Simulation summary

r2SCAN+rVV10//rev-vdW-DF2 run on MoOBr2 adsorbed on Mo/N-terminated β-Mo2N(001) (remark: the same calculation in rev-vdW-DF2 missed its lab check; some starts fell apart, so it may be short-lived) finished: adsorption energy (negative if bound) = -5.04 eV, formation energy (against Mo(s), HBr(g), H2O(g) and H2(g)) = -4.25 eV
scalar-relativistic Hartree-Fock run on isolated neutral H–Pd diatomic system, lowest state found, E(AB) − E(A) − E(B) (remark: not checked against measurements) finished: interaction energy (1.2 Å apart) = 0.200 eV, interaction energy (1.3 Å apart) = -0.742 eV